DFT results

Calculations on beta-glycine (C2H5O2N) [P2_1] with r2SCAN+rVV10 yield a mean atoms-in-molecules (AIM) charge on C of 1.02 e, a mean atoms-in-molecules (AIM) charge on H of 0.34 e, a mean atoms-in-molecules (AIM) charge on O of -1.29 e and a mean atoms-in-molecules (AIM) charge on N of -1.18 e.

Calculations on Tl2CdZnBr6 [P1] with r2SCAN+rVV10 yield a mean atoms-in-molecules (AIM) charge on Tl of 0.71 e, a mean atoms-in-molecules (AIM) charge on Cd of 1.04 e, a mean atoms-in-molecules (AIM) charge on Zn of 1.02 e and a mean atoms-in-molecules (AIM) charge on Br of -0.58 e.

Calculations on orthorhombic CuIr5Sc6 [Immm] with DFT-r2SCAN yield a mean atoms-in-molecules (AIM) charge on Sc of 1.61 e, a mean atoms-in-molecules (AIM) charge on Ir of -1.78 e and a mean atoms-in-molecules (AIM) charge on Cu of -0.76 e.

Calculations on orthorhombic HgS5Sr2U [Cmc2_1] with r2SCAN+rVV10 yield a mean atoms-in-molecules (AIM) charge on Sr of 1.56 e, a mean atoms-in-molecules (AIM) charge on Hg of 0.48 e, a mean atoms-in-molecules (AIM) charge on U of 2.09 e and a mean atoms-in-molecules (AIM) charge on S of -1.14 e.

Calculations on tetragonal BiInPd2Ti2 [I-42d] with DFT-r2SCAN yield a mean atoms-in-molecules (AIM) charge on Ti of 1.43 e, a mean atoms-in-molecules (AIM) charge on Pd of -1.36 e, a mean atoms-in-molecules (AIM) charge on In of 0.09 e and a mean atoms-in-molecules (AIM) charge on Bi of -0.22 e.

Calculations on Y2Pd2Ge3 [Cmcm] with DFT-r2SCAN yield a mean atoms-in-molecules (AIM) charge on Y of 1.69 e, a mean atoms-in-molecules (AIM) charge on Pd of -0.67 e and a mean atoms-in-molecules (AIM) charge on Ge of -0.68 e.

Calculations on orthorhombic As2Fr2Si [Ibam] with r2SCAN+rVV10 yield a mean atoms-in-molecules (AIM) charge on Fr of 0.74 e, a mean atoms-in-molecules (AIM) charge on Si of 1.03 e and a mean atoms-in-molecules (AIM) charge on As of -1.25 e.

With r2SCAN+rVV10, we obtain for C32H36FeN4 [P-1] a mean atoms-in-molecules (AIM) charge on N of -1.29 e, a mean atoms-in-molecules (AIM) charge on H of 0.01 e, a mean atoms-in-molecules (AIM) charge on Fe of 1.28 e and a mean atoms-in-molecules (AIM) charge on C of 0.10 e.

With DFT-r2SCAN, we obtain for Sr2PtP2 [C2/m] a mean atoms-in-molecules (AIM) charge on Sr of 1.42 e, a mean atoms-in-molecules (AIM) charge on Pt of -0.89 e and a mean atoms-in-molecules (AIM) charge on P of -0.97 e.

With DFT-r2SCAN, we obtain for Ca6PtZn5 [Cmmm] a mean atoms-in-molecules (AIM) charge on Ca of 1.30 e, a mean atoms-in-molecules (AIM) charge on Pt of -2.03 e and a mean atoms-in-molecules (AIM) charge on Zn of -1.16 e.

Calculations on monoclinic Pd5Te2 [C2/c] with DFT-r2SCAN yield a mean atoms-in-molecules (AIM) charge on Pd of -0.12 e and a mean atoms-in-molecules (AIM) charge on Te of 0.31 e.

With r2SCAN+rVV10, we obtain for monoclinic BeBr4KNa [P2_1/m] a mean atoms-in-molecules (AIM) charge on K of 0.86 e, a mean atoms-in-molecules (AIM) charge on Na of 0.89 e, a mean atoms-in-molecules (AIM) charge on Be of 1.69 e and a mean atoms-in-molecules (AIM) charge on Br of -0.86 e.

With DFT-r2SCAN, we obtain for Zr2WPt [P4/mmm] a mean atoms-in-molecules (AIM) charge on Zr of 1.43 e, a mean atoms-in-molecules (AIM) charge on W of -1.21 e and a mean atoms-in-molecules (AIM) charge on Pt of -1.65 e.

Calculations on SrPuN2 [P63/mmc] with DFT-r2SCAN yield a mean atoms-in-molecules (AIM) charge on Sr of 1.41 e, a mean atoms-in-molecules (AIM) charge on Pu of 1.97 e and a mean atoms-in-molecules (AIM) charge on N of -1.69 e.

With r2SCAN+rVV10, we obtain for GaGeS [R-3m] a mean atoms-in-molecules (AIM) charge on Ga of 0.99 e, a mean atoms-in-molecules (AIM) charge on Ge of -0.10 e and a mean atoms-in-molecules (AIM) charge on S of -0.89 e.

With r2SCAN+rVV10, we obtain for monoclinic ordered Ba3PI1.5Cl0.5 [C2/m] a mean atoms-in-molecules (AIM) charge on Ba of 1.27 e, a mean atoms-in-molecules (AIM) charge on P of -2.00 e, a mean atoms-in-molecules (AIM) charge on I of -0.90 e and a mean atoms-in-molecules (AIM) charge on Cl of -0.93 e.